{"formula": "TiSi2", "sg": "Cmcm", "case": "free-standing 0.45 nm diameter [100] nanowire, 4 atoms per repeat, as TiSi3", "xc": "PBEsol on rescaled r²SCAN geometries", "remark": "partly reconstructed from the ideal cut", "Fermi-level DOS per atom [states/(eV atom)]": 0.716}